Simulation summary

r2SCAN+D3(BJ) predicts that monoclinic ordered SnSi₀.₅Ge₀.₅O₃ in C2/m (remark: doubtful: the cell and its end members may not have kept one structure) has an energy relative to the composition-weighted average of SnGeO₃ and SnSiO₃ in their Cmcm forms of 10.28 meV per atom.